DFT results

r2SCAN+rVV10 predicts that Mo adatom on a free-standing 1T-ZrS2 monolayer with a nearest-neighbour S divacancy across the layer, one vacancy in the top and one in the bottom face (at its most stable site) has an atom-to-midplane distance of the sheet of 1.91 Å, a Bader charge of Mo of 0.37 e, a shortest Mo–S interatomic distance of 2.32 Å and a shortest Mo–Zr interatomic distance of 2.83 Å.
r2SCAN+rVV10 gives one Bi atom on free-standing monolayer 1H-MoSe2 with one Mo vacancy (at the transition state for passing through) an atom-to-midplane distance of the sheet of 1.83 Å, a Bader charge of Bi of 0.74 e, a Hirshfeld atomic spin moment, Bi of 0.62 μB, a total spin magnetic moment of 1 μB, a shortest Bi–Se interatomic distance of 2.62 Å and an energy cost of deforming the sheet of 1.88 eV.